PET-OMAD-S+D3(BJ) (machine-learned potential) predicts that C7H9NO2S (P1) (at 2 GPa) (remark: without LO-TO splitting) has a highest optical phonon frequency at Γ of 3347 1/cm. DFT-PBEsol gives FeCo3Sc2 (P63/mmc) (remark: without LO-TO splitting) a highest optical phonon frequency at Γ of 319 1/cm. HSE06+D3(BJ) gives As2OS2 (P4/nmm) (remark: without LO-TO splitting) a highest optical phonon frequency at Γ of 558 1/cm. optB88-vdW gives rock-salt ZrC (remark: without LO-TO splitting) a highest optical phonon frequency at Γ of 421 1/cm. In the lab, it shows a zone-centre TO phonon of 13 THz (zone-centre optical mode, TO and LO not distinguished). SevenNet-0 (machine-learned potential) gives Zn2CaO3 (Immm) (remark: without LO-TO splitting) a highest optical phonon frequency at Γ of 592 1/cm. MACE-MPA-0 (machine-learned potential) predicts that CaSO3 (P21/c) (remark: without LO-TO splitting) has a highest optical phonon frequency at Γ of 898 1/cm. PET-OMAD-S (machine-learned potential) gives Ti4C3Pb (R-3m) (remark: without LO-TO splitting) a highest optical phonon frequency at Γ of 656 1/cm. PET-OMAD-S (machine-learned potential) gives Al2In5N3Sb4 (R3m) (remark: without LO-TO splitting) a highest optical phonon frequency at Γ of 530 1/cm.